| crystal | space group | system | lab value | method | remark | formation energy from the elements [eV atom⁻¹] |
|---|---|---|---|---|---|---|
| CdI2-type silicon(IV) sulfide | P3̄m1, trigonal | - | SiS2 (Ibam): formation enthalpy -250.6 kJ/mol (298 K) | r²SCAN+D4 | - | -0.73 |
| SrMgPd₂Zn | I4̄m2, tetragonal | - | - | DFT-PBEsol | - | -0.53 |
| BaSrGa2 | C2 | - | - | DFT-r2SCAN | - | -0.48 |
| CoNi₂Hg | P4/mmm, tetragonal | - | - | DFT-PBEsol | - | 0.18 |
| Mg₂NbO₃ | C2/m, monoclinic | - | - | DFT-r2SCAN | - | -2.39 |
| FeIr2Al4 | I4/mmm | - | - | vdW-DF | doubtful: it includes the strain energy of another functional's geometry | -0.60 |
| Zr5NbC5 | C2/m | - | - | r²SCAN+D3(BJ)-ATM | - | -0.94 |
| MnNi6Cu | P4/mmm | - | - | DFT (LDA) | doubtful: it includes the strain energy of another functional's geometry | 0.03 |
| Ba₄Pb₃O₁₀ | I4/mmm, tetragonal | - | - | SevenNet-0 (machine-learned potential) | - | -1.86 |
| RbPrO2 | R-3m | - | - | DFT-PBEsol | - | -2.65 |
| CoMo2Ru3 | P-6m2 | - | - | SevenNet-0 (machine-learned potential) | - | 0.05 |
| KScIn₂Br₆ | R3, rhombohedral | R3 ordering, 80% unlike pairs | - | DFT-r2SCAN | - | -1.58 |
| LiTlO | C2/m | - | - | rVV10 | - | -1.27 |
| Ga₆NP₄As | P3m1, trigonal | - | - | DFT (LDA) | doubtful: it includes the strain energy of another functional's geometry | -0.32 |
| Nb2Cu3 | I4/mmm | - | - | DFT-PBEsol | - | 0.16 |
| Ni₇PdIn₄ | P6̄m2, hexagonal | - | - | DFT-r2SCAN | - | -0.05 |